{"compound": "clean TiN(100)", "system": "reaction Ti(OiPr)4 → Ti(OiPr)3* + OiPr* (dissociative adsorption), 1.16 nm² surface cell", "method": "rev-vdW-DF2//r²SCAN+rVV10", "remark": "r2SCAN+rVV10 missed its lab check on barriers; a structure isn't fully relaxed; crowded by its periodic images", "surface reaction barrier from the adsorbed reactant, E_act [eV]": 1.64, "transition-state energy relative to the separated reactants [eV]": -2.15, "activation energy of the reverse reaction [eV]": 0.49, "maximum uphill energy along the reaction pathway, from any state to any later one [eV]": 1.64}
{"compound": "pristine α-Al2O3(0001)", "system": "ligand transfer O* + COF2 → O-COF* + F*, which hands F to a top Al atom (originally bonded to 3 O), 1.37 nm² surface cell", "method": "HSE06-D3(BJ)//r²SCAN+rVV10", "remark": "not checked against measurements; a barrierless path may exist; a higher saddle may lie on the way; the saddle covers only a later part of the step", "forward activation barrier starting from the adsorbed reactant [eV]": 0.40, "transition-state energy relative to the separated reactants [eV]": -0.80}
{"compound": "NH2/NH-terminated β-Si3N4(0001) (6.0 and 6.0 nm⁻², respectively)", "system": "etch step (*N)SiF3 + HF(g) → *NH + SiF4(g) (HF breaking the last Si-N back bond; once the site has reacted with 2 HF; the site also has a dative bond), 1.50 nm² surface cell", "method": "rev-vdW-DF2//r²SCAN+rVV10", "remark": "r2SCAN+rVV10 missed its lab check on barriers; a higher saddle may lie on the way; other bonds change too; the reference surface relaxed to a lower form; the saddle covers only a later part of the step", "forward activation barrier starting from the adsorbed reactant [eV]": 0.88, "transition-state energy relative to the separated reactants [eV]": 0.13, "overall activation barrier including product desorption (maximum energy increase from any state to a subsequent one) [eV]": 0.88}
{"compound": "amorphous SiO2 with a surface F coverage of 4.1 nm⁻²", "system": "etch step (*O)3SiF + COF2(g) → (*O)2SiF2 + *OCOF (COF2 breaking the Si-O back bond), site: Si, initial bonds: F 1.56 Å, O 1.61 Å, O 1.62 Å, O 1.64 Å, bond broken: 1.64 Å, cell area: 1.45 nm²", "method": "r²SCAN+rVV10", "remark": "this method missed its lab check on barriers; one patch of a glass that a learned potential made; one site of one small amorphous model; the surface is metastable, as it has a lower form", "E(TS) − E(adsorbed reactants) [eV]": 1.78, "transition-state energy relative to the separated reactants [eV]": 1.37, "reverse barrier height [eV]": 3.04, "largest energy rise from any state to a later one on the reaction profile (overall barrier) [eV]": 1.78}